Q: What does DD-r²SCANH give for B-niobia in C2/c, No. 15?
A: The theoretical largest Eg near the Fermi energy is 4.512 eV and the theoretical gap between the highest occupied and lowest unoccupied levels is 4.512 eV.
When Nb2O5 (phase not stated) is measured, the band gap is 3.4 eV (n-type).